HfSn2O6 [P42/mnm] | r2SCAN meta-GGA | net moment 0.00 μB per atom
Ba4CeMn3O12 [R-3m] | r2SCAN+U | calculated band gap 2.50 eV
copper(I) telluride (Cu2Te) [P-3m1] | r2SCAN meta-GGA | energy of formation -0.05 eV per atom [measured: Cu2Te (phase not stated): formation enthalpy -10 kcal/mol (298 K)]
Na7Fe3O8 [C2] | r2SCAN meta-GGA | largest atomic moment 3.54 μB | magnetisation 0.00 T | lead of parallel spins over the best other order -210 meV per magnetic atom
Li4BN2(N3) [P4/mmm] | r2SCAN+rVV10 | volume 12.2 Å³ per atom
KTlO2 [R-3m] | AFQMC on cohesion (against r2SCAN) | correction by AFQMC to the cohesive energy 0.05 eV per atom
MnFe3Co2Si2 [P-4m2] | DFT (PBE) | net moment 1.12 μB per atom
GdIrSn [P-62m] | r2SCAN meta-GGA | shear modulus 41 GPa | Young's modulus 110 GPa